According to r²SCAN, CaMg2Au4Ga (space group R-3m) has a permittivity at 633 nm (ε1) of -11 and a permittivity at 633 nm (ε2) of 22.
According to r2SCAN+rVV10, arsenic (As) (space group P3̄m1) has a permittivity at 633 nm (ε1) of 14 and a permittivity at 633 nm (ε2) of 3.7.
At the r²SCAN level, ZrTi₂InC (space group P4/mmm) shows a permittivity at 633 nm (ε1) of 17 and a permittivity at 633 nm (ε2) of 18.
At the r²SCAN level, Ca₂MgAu₃Zn₄ (space group P4̄m2) shows a permittivity at 633 nm (ε1) of -19 and a permittivity at 633 nm (ε2) of 12.
According to r²SCAN, Pd2ZnSi (space group Cmcm) has a permittivity at 633 nm (ε1) of -1.8 and a permittivity at 633 nm (ε2) of 20.
At the r2SCAN+rVV10 level, Ba₂RhIr (space group R3m) shows a permittivity at 633 nm (ε1) of 5.2 and a permittivity at 633 nm (ε2) of 11.
At the r²SCAN level, La8Ag2Ga (space group C2/m) shows a permittivity at 633 nm (ε1) of -12 and a permittivity at 633 nm (ε2) of 22.
According to r²SCAN, La₃Ni₂RhSn₃ (space group P6̄2m) has a permittivity at 633 nm (ε1) of 8.1 and a permittivity at 633 nm (ε2) of 26.